Calculated properties

cadmium metatantalate [Imm2], with the lattice vectors of ZnTa<sub>2</sub>O<sub>6</sub> | HSE | calculated E<sub>g</sub>: 4.4 eV
Cd5S4Te [R3m] | GGA-PBEsol | elastic tensor component C<sub>44</sub>: 13.26 GPa | Hill-averaged Poisson ratio: 0.371 | longitudinal wave speed c<sub>L</sub> in a polycrystal: 3.852 km s⁻¹ | polycrystalline shear wave velocity: 1.746 km s⁻¹ | Debye temperature from elastic constants: 196.8 K
Ba<sub>2</sub>BN<sub>2</sub>I [R-3m] | GGA-PBEsol | V/N: 26 A^3/atom
AuAgS [P2<sub>1</sub>/m], (100) biaxial strain, ε = -2% | rVV10 (remark: without LO-TO splitting) | highest Γ-point phonon frequency: 292 cm^-1